DFT results

Within transition-state theory on PBEsol with r2SCAN+rVV10's prefactor, a single Sn adatom on monolayer h-BN (remark: the same calculation in r2SCAN+rVV10 missed its lab check on barriers) is found to have an adatom hop rate per path along the easy diffusion direction at 25 °C of 1e+08 s⁻¹, an adatom hop rate per path along the easy diffusion direction at 100 °C of 8e+08 s⁻¹, an adatom hop rate per path along the easy diffusion direction at 250 °C of 8.4e+09 s⁻¹ and an adatom hop rate per path along the easy diffusion direction at 400 °C of 3.1e+10 s⁻¹.
Within transition-state theory on r2SCAN+rVV10, an isolated V adatom on Cu(110) (remark: this method missed its lab check on barriers; the adatom is metastable, as it's lower once it enters or rearranges the surface) is found to have an adatom hop rate per path along the easy diffusion direction at 25 °C of 4.5e+09 s⁻¹, an adatom hop rate per path along the easy diffusion direction at 100 °C of 1.6e+10 s⁻¹ and an adatom hop rate per path along the easy diffusion direction at 250 °C of 6.6e+10 s⁻¹.
Within transition-state theory on PBEsol with r2SCAN+rVV10's prefactor, a single Si adatom on α-quartz SiO2(0001) with 9.7 geminal silanols per nm² (remark: the same calculation in r2SCAN+rVV10 missed its lab check on barriers; the adatom is only metastable, as it can react with the surface) is found to have an adatom hop rate per path along the easy diffusion direction at 25 °C of 2.6 s⁻¹, an adatom hop rate per path along the easy diffusion direction at 100 °C of 1000 s⁻¹, an adatom hop rate per path along the easy diffusion direction at 250 °C of 950000 s⁻¹ and an adatom hop rate per path along the easy diffusion direction at 400 °C of 4.2e+07 s⁻¹.
Within transition-state theory on r2SCAN+rVV10, a single In adatom on bare Si(100), with buckled dimers (p(2×2)) (remark: this method missed its lab check on barriers; may depend on the cell and k-mesh) is found to have an adatom hop rate per path along the easy diffusion direction at 25 °C of 3.2e+07 s⁻¹, an adatom hop rate per path along the easy diffusion direction at 100 °C of 3.3e+08 s⁻¹, an adatom hop rate per path along the easy diffusion direction at 250 °C of 4.7e+09 s⁻¹ and an adatom hop rate per path along the easy diffusion direction at 400 °C of 2e+10 s⁻¹.
a single Co atom adsorbed on the Ni(111) surface at a biaxial tensile strain of 1.5% was studied in transition-state theory on RPBE (remark: not checked against measurements; only a scale, as the barrier is under 3 kT), where its adatom hop rate per path along the easy diffusion direction at 250 °C equals 2.5e+11 s⁻¹ and its adatom hop rate per path along the easy diffusion direction at 400 °C equals 4.2e+11 s⁻¹.
an isolated W adatom on Ag(100) was studied in transition-state theory on r2SCAN+rVV10 (remark: this method missed its lab check on barriers), where its adatom hop rate per path along the easy diffusion direction at 25 °C equals 82 s⁻¹, its adatom hop rate per path along the easy diffusion direction at 100 °C equals 10000 s⁻¹, its adatom hop rate per path along the easy diffusion direction at 250 °C equals 2.6e+06 s⁻¹ and its adatom hop rate per path along the easy diffusion direction at 400 °C equals 5.4e+07 s⁻¹.
a single Sb adatom on bare RuAl(110) was studied in transition-state theory on RPBE with rev-vdW-DF2's prefactor (remark: the same calculation in r2SCAN+rVV10 missed its lab check on barriers), where its adatom hop rate per path along the easy diffusion direction at 25 °C equals 33 s⁻¹, its adatom hop rate per path along the easy diffusion direction at 100 °C equals 4900 s⁻¹, its adatom hop rate per path along the easy diffusion direction at 250 °C equals 1.5e+06 s⁻¹ and its adatom hop rate per path along the easy diffusion direction at 400 °C equals 3.5e+07 s⁻¹.
a single W adatom on Ru(0001) with Mo in a quarter of its top layer was studied in transition-state theory on r2SCAN+rVV10 (remark: not checked against measurements; the added element's arrangement is assumed), where its adatom hop rate per path along the easy diffusion direction at 25 °C equals 1.2e-07 s⁻¹, its adatom hop rate per path along the easy diffusion direction at 100 °C equals 0.00093 s⁻¹, its adatom hop rate per path along the easy diffusion direction at 250 °C equals 26 s⁻¹ and its adatom hop rate per path along the easy diffusion direction at 400 °C equals 7400 s⁻¹.
an isolated Zr adatom on Al(100) was studied in transition-state theory on RPBE with r2SCAN+rVV10's prefactor (remark: the same calculation in r2SCAN+rVV10 missed its lab check on barriers), where its adatom hop rate per path along the easy diffusion direction at 25 °C equals 48 s⁻¹, its adatom hop rate per path along the easy diffusion direction at 100 °C equals 7300 s⁻¹, its adatom hop rate per path along the easy diffusion direction at 250 °C equals 2.2e+06 s⁻¹ and its adatom hop rate per path along the easy diffusion direction at 400 °C equals 5.3e+07 s⁻¹.
an isolated Mo adatom on Rh(111) covered with 0.25 ML of N was studied in transition-state theory on r2SCAN+rVV10 with PBEsol's prefactor (remark: not checked against measurements; the slab's magnetism may be an artefact; the added element's arrangement is assumed), where its adatom hop rate per path along the easy diffusion direction at 25 °C equals 2.1e-05 s⁻¹, its adatom hop rate per path along the easy diffusion direction at 100 °C equals 0.068 s⁻¹, its adatom hop rate per path along the easy diffusion direction at 250 °C equals 700 s⁻¹ and its adatom hop rate per path along the easy diffusion direction at 400 °C equals 120000 s⁻¹.
a lone niobium adatom on monolayer WSe2 was studied in transition-state theory on rev-vdW-DF2 with r2SCAN+rVV10's prefactor (remark: the same calculation in r2SCAN+rVV10 missed its lab check on barriers; a closer site of lower spin may have been missed; the adatom is metastable, as it's lower once it enters or rearranges the surface), where its adatom hop rate per path along the easy diffusion direction at 25 °C equals 3100 s⁻¹, its adatom hop rate per path along the easy diffusion direction at 100 °C equals 250000 s⁻¹, its adatom hop rate per path along the easy diffusion direction at 250 °C equals 3.7e+07 s⁻¹ and its adatom hop rate per path along the easy diffusion direction at 400 °C equals 6e+08 s⁻¹.
Within transition-state theory on r2SCAN+rVV10, a lone aluminum adatom on monolayer WS2 (remark: this method missed its lab check on barriers) is found to have an adatom hop rate per path along the easy diffusion direction at 25 °C of 6.4e+09 s⁻¹, an adatom hop rate per path along the easy diffusion direction at 100 °C of 2.3e+10 s⁻¹ and an adatom hop rate per path along the easy diffusion direction at 250 °C of 9.7e+10 s⁻¹.